DFT results

formula & space group & method & remark & result \\
\hline
Zn/Ga2AsSb(001) Schottky junction & - & DFT (r2SCAN) & - & interface energy 0.588 J/m² \\
P212121 BaSiO3(001) grown on P42/mnm TiO2(110), fit 2 & - & r²SCAN+rVV10 & - & work of separation 0.836 J/m²; shortest distance across 1.90 Å; interface dipole -2.47 eV \\
Fe2Ni3 & C2/m & DFT (r2SCAN) & - & bulk modulus 200 GPa \\
amorphous Al0.8Sc0.2O1.29N0.14 in contact with GaN & - & r²SCAN with hybrid band edges & a learned potential made the glass & hole barrier 0.708 eV \\
I41/amd ThSiO4(110) on top of R-3m AgInO2(01-12) & - & r²SCAN+rVV10 with HSE06 band edges & - & valence offset (film less substrate) -1.96 eV; conduction offset (film less substrate) 3.23 eV \\
V5Se8 & C2/m & r²SCAN+rVV10 & - & work of adhesion to MgO(001) by r2SCAN+rVV10 0.53 J/m²; energy of the interface with MgO(001) by r2SCAN+rVV10 1.29 J/m²; wetting ratio with MgO(001) by r2SCAN+rVV10 0.48 \\
Ia-3 Lu2O3(110) on top of P-3m1 Pr2O3(0001) & - & r²SCAN+rVV10 with HSE06 band edges & 4f levels left out & valence offset (film less substrate) -0.109 eV; conduction offset (film less substrate) 0.412 eV \\
P4/nmm BaHfN2(001) grown on Fm-3m MgO(100) & - & r²SCAN+rVV10 & - & work of separation 0.702 J/m²; shortest distance across 2.33 Å; interface dipole -1.84 eV \\
Nb(110) on TiAl-ended Ti3AlN(111) (antiperovskite structure) & - & r²SCAN+rVV10 & - & work of separation 4.58 J/m²; work of adhesion (at most twice the metal's surface energy) 4.58 J/m²; contact angle 32.2 degrees; spacing 2.30 Å \\
P63/mmc Co(10-11) grown on P-3m1 MgBe2N2(10-11) & - & r²SCAN+rVV10 & - & shortest distance across 2.15 Å; interface dipole 2.01 eV \\
Fd-3m ZnAl2O4(100) with a Fm-3m Pd(100) overlayer, fit 3 & - & r²SCAN+rVV10 with HSE06 band edges & this method failed a lab check: a barrier's change between two metals on one substrate & electron barrier 2.72 eV; hole barrier 3.32 eV \\
R-3m PtCoO2(11-20) on C2/c LuNbO4(110) & - & r²SCAN+rVV10 & this method failed a lab check: work of separation & work of separation 1.73 J/m² \\
HfS3/SnS van der Waals heterostructure & - & HSE06 with r²SCAN's spin-orbit shift & - & calculated lower sheet's gap 2.13 eV; calculated upper sheet's gap 1.94 eV \\
GaAs0.9375Sb0.0625/Ge on MgS0.9375Te0.0625(110) & - & HSE06+SOC & this method failed a lab check: barrier for electrons & electron barrier from the first layer into the second 0.0149 eV \\
Zn3Mo deposited on amorphous Al2O3 & - & DFT (r2SCAN) & a learned potential made the glass; this method failed a lab check: effective work function on HfO₂ & effective work function 3.89 eV \\
Fm-3m SnF3(100) on top of Pm-3m BaZrO3(100) & - & r²SCAN+rVV10 with HSE06 band edges & - & valence offset (film less substrate) 0.216 eV; conduction offset (film less substrate) -0.493 eV \\